Simulation summary

| Formula | Space group | Functional | Atomic volume [A^3/atom] |
|---|---|---|---|
| orthorhombic ordered Hg$_{0.5}$Cd$_{0.5}$SiAs$_{2}$ | No. 17 | r²SCAN | 24.0 |
| cubic AgO$_{2}$ | No. 205 | r²SCAN | 10.8 |